* WCoGe (tungsten cobalt germanide) [P-62m], (10-10)-plane biaxial strain: -3%, cell clamped out of plane: DFT-PBEsol ⟨dNN⟩ 2.344 Å, shortest bond length from W to its first coordination sphere 2.483 Å, longest W–neighbour distance in the first coordination sphere 3.099 Å